DFT results

Calculations on LiYRhAs (F-43m) with PBEsol yield a lowest optical phonon at the zone centre (negative if imaginary) of 134.2 cm⁻¹.

With PET-OMAD-S (machine-learned potential), we obtain for fluorite-type PtIn2 (-2.4% biaxial strain in the (111) plane) a lowest optical phonon at the zone centre (negative if imaginary) of 134.4 cm⁻¹.